NbWCo4 (space group F-43m), -3% uniaxial strain along [001] / PBEsol (remark: doubtful) / net magnetic moment: 0.06 μB per atom